Computed values

Within r²SCAN, C40 CrSi2 in P6222 is found to have an effective LO phonon energy ħω_LO of 58 meV.